Compound, Case, Method, Remark, Result
the reaction CH3CH(CH3)NCHCHN* → CH3CH(CH3)NCHCH* + N* on Ni/Si-terminated NiSi(111), -, r2SCAN+rVV10//rev-vdW-DF2, the same calculation in rev-vdW-DF2 missed its lab check, barrier height from the adsorbed reactant to the transition state 1.08 eV
beta-Si3N4, "Os_Si, net magnetization 0 μB (q = -2), 1 μB (q = -3)", HISS, one charge is never the lowest (negative U); the spin is unsure; such values missed their lab check, 0 K emission peak width (FWHM) for capture of a CBM electron by the -2 charge state 0.50 eV; free-to-bound emission linewidth at 0 K (hole capture in charge state -3) 0.58 eV